Compound & Space group & Case & Functional & Remark & Result \\
\hline
AuAg$_4$Zn$_4$ & I4/mmm & - & DFT-PBEsol & - & E$_f$ -0.1 eV per atom \\
CmPt$_2$ & Fd-3m & neutral platinum at the Cm position (Pt$_{\mathrm{Cm}}$), 24-atom simulation cell, Cm-rich chemical potentials & DFT-PBEsol & - & formation enthalpy 3.6 eV \\
Mg$_5$Y & P4/mmm & (101) surface, 13.3-Å-thick slab & DFT-PBEsol & - & calculated E$_{gap}$ 0.0 eV \\
Ti2RuCoSi2 & Pmn21 & (100) surface, 7.6 Å film & HSEsol & - & vacuum work function 4.5 eV \\
CaNi$_2$P$_2$O$_8$ & R-3 & neutral oxygen vacancy (V$_{\mathrm{O}}$) (3-fold site), 52 atoms per supercell & DFT-r2SCAN & doubtful: a label or description may not fit the structure that was computed & average outward relaxation of the first-neighbor shell around the defect -0.405 Å \\
TiVB$_2$ & Pm & - & DFT-r2SCAN & - & theoretical density 5.122 g cm⁻³; mean distance to the closest neighbouring atom 2.040 Å; V–neighbour distance averaged over the 7 closest atoms 2.305 Å; Ti–neighbour distance averaged over the 7 closest atoms 2.332 Å \\
MgGa$_2$Te$_4$ & R-3m & - & rVV10 & - & shear modulus (VRH average) 13.34 GPa; E$_{VRH}$ 34.70 GPa; C$_{11}$ 54.65 GPa; C$_{12}$ 27.16 GPa; C$_{13}$ 12.93 GPa; C$_{33}$ 49.29 GPa \\
HfNiGe & P6$_3$mc & - & DFT-r2SCAN & - & lattice constant a 4.064 Å; cell length c 6.470 Å; theoretical density 11.12 g cm⁻³; mean distance to the closest neighbouring atom 2.484 Å; minimum atomic pair distance r$_{min}$ 2.437 Å \\
MgScGa & P6$_3$/mmc & neutral gallium-on-scandium antisite (Ga$_{\mathrm{Sc}}$), 36 atoms per supercell & DFT-PBEsol & - & DOS within ~0.4 eV of E$_F$ 0.400 states/eV per atom \\
VIr$_2$Zn & P4/mmm & (110) surface, 3.9-Å-thick slab & rev-vdW-DF2 & - & vacuum work function 5.1 eV \\
Au2AgSn & P4/mmm & neutral Au-on-Ag antisite, 32-atom cell & DFT-r2SCAN & - & DOS within ~0.4 eV of E$_F$ 0.285 states/eV per atom \\
Hf$_3$Co$_2$Li$_3$ & P-62m & - & MACE-MPA-0 (machine-learned potential) & - & atomic volume 17 Å³ per atom \\
ScNi$_2$B & P3$_2$12 & platinum at the nickel position (Pt$_{\mathrm{Ni}}$), 1 out of 18 & r2SCAN+rVV10 & - & substitution energy E$_{sub}$ -0.8 eV \\
Ir5Rh3 & Cmmm & - & optB88-vdW & - & DOS within ~0.4 eV of E$_F$ 1.101 states/eV per atom \\
La$_2$IrPd & Amm2 & (010) surface, 3.9-Å-thick slab & mBEEF & - & vacuum work function 2.3 eV \\
BaZn$_2$Al & R-3m & neutral aluminum vacancy (V$_{\mathrm{Al}}$), 32 atoms per supercell & N12 & - & DOS within ~0.4 eV of E$_F$ 0.634 states/eV per atom \\
TiWMoAl & F-43m & - & SCAN & - & DOS within ~0.4 eV of E$_F$ 0.873 states/eV per atom \\
RuRhPtAl$_3$ & Amm2 & (010) surface, 8.3-Å-thick slab & DFT (LDA) & - & vacuum work function 4.9 eV \\
Nb3MoS7Se & R3m & neutral S vacancy (site 7 of 7), 36-atom cell & DFT-HSE06 & - & DOS within ~0.4 eV of E$_F$ 0.398 states/eV per atom \\
TiCoSi$_4$ & R-3m & (11-20) surface, 7.2-Å-thick slab & DFT-PBEsol & - & vacuum work function 4.6 eV \\
Hf$_4$NiSi & I422 & gold at the nickel position (Au$_{\mathrm{Ni}}$), 1 out of 4 & r2SCAN+rVV10 & doubtful: the average over energy may be far from the value at the Fermi level itself, and can even change the other way & DOS within ~0.4 eV of E$_F$ 0.982 states/eV per atom \\
Ba$_5$Ga$_2$Bi$_5$ & C2/m & (110) surface, 4.5-Å-thick slab & DFT-r2SCAN & - & mean distance to the closest neighbouring atom 3.100 Å; film thickness (nucleus to nucleus) 3.716 Å; minimum atomic pair distance r$_{min}$ 2.745 Å \\
YbCr$_2$Si$_2$ & I4/mmm & zirconium at the ytterbium position (Zr$_{\mathrm{Yb}}$), 1 out of 5 & PBEsol+SOC & 4f moments left out & DOS within ~0.4 eV of E$_F$ 0.833 states/eV per atom; net spin magnetic moment per cell 3.154 Bohr magnetons; maximum local spin moment 0.384 Bohr magnetons; maximum absolute local orbital moment 0.003 Bohr magnetons \\
AlBN$_2$ & P-4m2 & (100) surface, 7.0-Å-thick slab & DFT-r2SCAN & - & VBM depth below vacuum 5.7 eV \\